{"compound": "CaPuO2I", "space_group": "P21/m, monoclinic", "method": "r²SCAN shifted to the HSE06 gap", "refractive index at long wavelengths": 1.96, "electronic permittivity": 3.84, "refractive index at 589 nm": 2.02, "birefringence at long wavelengths": 0.065, "birefringence at 589 nm": 0.104, "Abbe number": 17}